r2SCAN gives a Zn atom (bonded to 4 O at 1.92 to 1.99 Å) (the higher in coupling of 2 such) in amorphous InGaZnO4 of low density (5.53 g/cm³) (defect-free, quenched sample 6) (remark: such values missed their lab check; a learned potential made the glass) a nuclear quadrupole coupling constant C_Q of ⁶⁷Zn of -8.0 MHz and a ηQ of 0.42.